Q: What does r2SCAN give for monoclinic AgZn₄Ga (space group C2/c, no. 15)?
A: The bare Drude plasma energy is 6.89 eV, the smallest eigenvalue of the unscreened plasma frequency tensor is 6.31 eV, the lowest plasmon excitation energy is 11.94 eV, the localized surface plasmon resonance quality factor −ε_1/ε_2 at 633 nm is 0.95, the percentage of solar radiation absorbed by an opaque slab is 19 % and the visible light transmission (VLT) through a 10 nm film is 10 %.